First-principles data

DFT-HSE06 run on SiO2/Si(001) (model 2), Si atom (bonded to 1 O at 1.71 Å and 3 Si at 2.33 to 2.41 Å; 4.4 Å from the defect's centre; 2.7 Å into the Si from the interface) at a regular Si-Si bond with added H (charge +1; 1.9 Å into the Si from the interface) in a stack (remark: one small model of the interface) finished: IAO partial charge on Si in the ground state = 0.55 e